Compound & Space group & Case & Method & Remark & Result \\
\hline
SiO$_{2}$ (amorphous) & - & one triplet O2 molecule, at one cell's bottleneck, in a ring of 7 Si and 7 O atoms, centred 2.25 Å from the nearest atom of the undisturbed glass, closest contact O to O 2.52 Å, at the transition state & r²SCAN+rVV10 & a learned potential made the glass; the search can miss sites where the gas takes an electron or reacts & Bader charge of the molecule -0.03 e; share of the free molecule's spin that stays on it 0.98; bond length in the molecule 1.223 Å; largest displacement of an atom of the glass 0.26 Å; strain energy of the glass 0.21 eV \\
RhCp(CO)2 adsorbed on Rh(111) & - & - & rev-vdW-DF2 & this method missed its lab check on binding energies & harmonic free energy of adsorption at 10 Pa (200 °C) -1.77 eV; harmonic free energy of adsorption at 10 Pa (300 °C) -1.49 eV; harmonic free energy of adsorption at 10 Pa (400 °C) -1.20 eV \\
subsurface interstitial N under the W(110) surface & - & 1.8 N atoms/nm², most stable site up to 2.15 Å deep & rev-vdW-DF2 & - & height of N above the clean surface's top atoms -0.80 Å; distance from N to the nearest W 1.94 Å; Bader charge of N -1.50 e \\
cubic Cu (copper) & Fm-3m & substitutional In-Rh pair (both on Cu sites), 4.42 Å pair in a 108-site cell, parent sites 4.37 Å apart, 2 host atoms common to both first shells & r2SCAN meta-GGA & - & shortest Rh-Cu distance 2.55 Å; displacement of Rh off the lattice site 0.03 Å \\
hexagonal GaN (gallium nitride) & P6$_{3}$mc & Ga-site Sc at the (11-20) prism-plane stacking fault, shift vector 1/2[1-101], supercell charge 0 & PBEsol on r²SCAN geometries & not checked against measurements & segregation energy (on the site nearest the fault plane, negative if bound) -0.173 eV \\
C-type yttrium oxide & - & Be$_{\mathrm{Y}}$, site 8a, first coordination shell 6 × O, average site–O distance 2.28 Å & DD-RSH-CAM & this charge state isn't settled & distance from the Be atom to its nearest neighbour, O (charge +3) 1.63 Å; displacement of the Be atom from the lattice site (charge +3) 0.95 Å; distance from the Be atom to its nearest neighbour, O (charge +2) 1.62 Å; displacement of the Be atom from the lattice site (charge +2) 0.94 Å; distance from the Be atom to its nearest neighbour, O (charge 0) 1.58 Å; displacement of the Be atom from the lattice site (charge 0) 1.12 Å \\
reaction Ti(CH3CH(CH3)O)3(CH3C(CH3)O)* → Ti(CH3CH(CH3)O)3* + CH3C(CH3)O* on Al-terminated γ-TiAl(110) & - & - & RPBE//rev-vdW-DF2 & this method puts whole depositions too far uphill & reaction energy (each species adsorbed separately) -0.26 eV \\
NH$_{3}$-assisted Si(NH$_{2}$)$_{3}$-NHSiH$_{3}$ + H2O reaction (aqueous Si–N cleavage, silicon nitride cluster model) & - & microsolvated by 3 extra waters, 1 mol/L etchant, associative route & LC-ωPBE-D3(BJ)/SMD//B3LYP-D4 & this method missed its lab check; the change with temperature is unreliable; ωB97M-V's Si-N barriers are far below those from measured etch rates & log10 of the Eyring rate per bond in s⁻¹ (80 °C, 1 mol/L of etchant) 1.2 \\
Ru(C2H5)(CO) adsorbed on Ru(10-11) & - & - & r²SCAN+rVV10//rev-vdW-DF2 & the same calculation in rev-vdW-DF2 missed its lab check & formation energy (against Ru(s), CH4(g), H2O(g) and H2(g)) 2.22 eV \\
In-Ga-Zn oxide (amorphous, 2:2:1 metal atomic ratio) & - & Ga atom (bonded to 4 O at 1.81 to 1.91 Å) (the lower in coupling of 2 such), defect-free, melt-quenched sample 8 & r²SCAN with semicore states & such values missed their lab check; a learned potential made the glass & quadrupole coupling C_Q of ⁷¹Ga -25.0 MHz \\
x = 1.5 composition of a-SiOₓ modeled by Si$_{44}$O$_{66}$ & - & one H2 molecule, bottleneck geometry for a single cell: centre to nearest atom of the empty glass 1.86 Å, ring composition 8 Si and 7 O, shortest guest–glass separation H···O 2.23 Å & r²SCAN on r²SCAN+rVV10 geometries & not checked against measurements; the glass is a bond-switching model & barrier to permeation (highest point of the easiest path through the glass, relative to the free gas) 0.76 eV; barrier to diffusion (highest point of the easiest path through the glass, relative to the lowest site) 0.81 eV \\
monoclinic InGaZnO$_{4}$ (IGZO) & P2/m & Zn$_{\mathrm{Ga}}$–Zn$_{\mathrm{Ga}}$, Ga and Zn ordered in rows, charge +1, spin 3/2, about Cs symmetry, nucleus: In with 6 O at 2.16 to 2.23 Å, 3.14 Å from the atom with the most spin & PBEsol on HSE06 geometries & a mean over unlike nuclei or directions & quadrupole coupling eQVzz/h of ¹¹⁵In 183 MHz; net spin on the atom (in its Voronoi cell) -0.002 electrons \\
gaseous CBr3 & - & name: tribromomethyl radical & ωB97M-V without VV10//ωB97X-D3(BJ) & - & dipole moment 0.17 D \\
isolated AlN(11-20) slab of 10 cation planes built from the P6_3mc wurtzite phase & - & each surface carrying 3 added HF per 27 Å² & PBEsol on r²SCAN+rVV10 geometries & not checked against measurements; sensitive to the arrangement of H & magnitude of the difference between its faces' vacuum levels 0.01 eV \\
zinc-blende SiGe & - & Fe$_{\mathrm{i}}$, ordered alloy, +1 charge state, total spin 3/2, near-C3v symmetry & PBEsol on HSE06 geometries & - & net spin on all the Fe atoms 2.16 electrons; net spin on all the Ge atoms 0.34 electrons; net spin on all the Si atoms 0.51 electrons \\
amorphous Al$_{2}$O$_{3}$ film surface with an areal OH density of 7.2/nm² & - & reaction O-H* + BCl3 → O-BCl2* + HCl, 1.11 nm² periodic slab model & HSE06-D3(BJ)//r²SCAN+rVV10 & r2SCAN+rVV10 missed its lab check on barriers; a lower path may exist; one patch of a glass that a learned potential made; other bonds change too; the saddle may be that of another motion; the slab has a lower form & transition-state energy (relative to the separated reactants) -1.29 eV \\
the gas-phase ion-pair formation e⁻ + Ru(EtCp)Et → Ru(EtCp)⁺ + C2H5⁻ + e⁻ & - & - & r²SCAN-D4//ωB97X-D3(BJ) & not checked against measurements & thermochemical threshold energy at 0 K 9.06 eV \\
amorphous indium-zinc oxide (1:3 In:Zn) & - & Zn atom (bonded to 4 O; 2.38 Å from the defect) at interstitial H (charge -1; as a hydroxyl; nearest metals Zn at 2.2 Å, Zn at 2.4 Å, Zn at 2.4 Å, Zn at 2.4 Å and Zn at 2.4 Å) & r2SCAN meta-GGA & not checked against measurements; a learned potential made the glass; it may ionize in a larger cell; metals trap two of the electrons, and in HSE06 such forms are almost never as stable as charge +1; without the cell's charged background, about 0.2 eV higher per unit of positive charge; with the core hole its sign may differ & initial-state Zn 1s binding-energy shift (relative to its element's mean in the defect-free film) 0.06 eV; initial-state Zn 1s binding-energy shift (relative to the same atom without the defect) 0.20 eV \\
In-Ga-Zn oxide (amorphous, 1:1:2 metal atomic ratio) & - & Zn atom (bonded to 4 O; 3.67 Å from the defect) at an O vacancy holding one H (charge -1; as H on metal; the missing O was bonded to 1 Ga and 2 Zn; nearest metals Ga at 1.8 Å, Zn at 2.0 Å, Zn at 2.6 Å, Zn at 3.2 Å and Zn at 3.7 Å) & HSE06 on r²SCAN geometries & such values missed their lab check; a learned potential made the glass; it may ionize in a larger cell; metals trap two of the electrons, and in HSE06 such forms are almost never as stable as charge +1; includes a lasting rearrangement of the glass & quadrupole coupling C_Q of ⁶⁷Zn 27.5 MHz \\
AgNbO$_{3}$ with the perovskite structure & - & fully optimized at 0 GPa, space group P21/c, pseudocubic axes chosen so that a ≤ b ≤ c & PBEsol on r²SCAN+rVV10 geometries & not checked against measurements & mean Born effective charge of Ag along a 1.40 e; mean Born effective charge of Ag along b 1.40 e; mean Born effective charge of Ag along c 1.41 e; mean Born effective charge of Nb along a 8.47 e; mean Born effective charge of Nb along b 8.47 e; mean Born effective charge of Nb along c 7.83 e \\
SiMe3Cl adsorbed on bare bixbyite In2O3(111) & - & associative (non-dissociative) adsorption at 0.56 nm⁻² & rev-vdW-DF2//r²SCAN+rVV10 & not checked against measurements; at best metastable, as a reacted form is lower in r2SCAN+rVV10 & adsorption energy (negative if bound) -0.84 eV \\
ferroelectric orthorhombic hafnium oxide & - & Si$_{\mathrm{Hf}}$–H$_{\mathrm{i}}$, charge -1, C1 symmetry, atom: the defect's Si, with 1 H and 3 O as neighbours & r2SCAN meta-GGA & - & single-atom (Einstein) wavenumber (stiffest axis, with all other atoms held) 682 cm-1; single-atom (Einstein) wavenumber (middle axis, with all other atoms held) 614 cm-1; single-atom (Einstein) wavenumber (softest axis, with all other atoms held) 573 cm-1 \\
OH adlayer on the Co/Si-terminated CoSi$_{2}$(110) surface & - & periodic surface cell of 1.21 square nanometres & RPBE//rev-vdW-DF2 & not checked against measurements; the surface itself rearranges & mean formation energy per adsorbate (9.9 per nm², against H2O(g) and H2(g)) -0.48 eV; mean formation energy per adsorbate (11.5 per nm², against H2O(g) and H2(g)) -0.46 eV \\
Al & Fm-3m & Ge on Al's site at the 1/2⟨110⟩ edge dislocation, Burgers vector 1/2⟨110⟩, line along ⟨112⟩, glide plane (111), one defect per 9.8 Å of line & DFT (PBEsol) & the same calculation in r2SCAN missed its lab check & binding energy to the dislocation (positive if they attract) 0.13 eV \\